4H-SiC, substitutional As on the Si site adjacent to substitutional Mg on the Si site (As_{Si}–Mg_{Si}), 4H host, spin-1/2 pair with charge 0 on two quasi-cubic silicon sites, roughly C1 symmetry by DD-PBE0 on HSE06 geometries => total spin population on the As atoms 0.00 electrons, total spin population on the C atoms 0.90 electrons, total spin population on the Mg atoms 0.05 electrons, total spin population on the Si atoms 0.04 electrons
cubic GaAs, substitutional Be on the Ga site adjacent to an As vacancy (Be_{Ga}–V_{As}), spin-1/2 center with charge +1, near-Cs symmetry by PBEsol on HSE06 geometries (remark: this charge is never the stable one) => total spin population on the As atoms 0.28 electrons, total spin population on the Be atoms 0.04 electrons, total spin population on the Ga atoms 0.68 electrons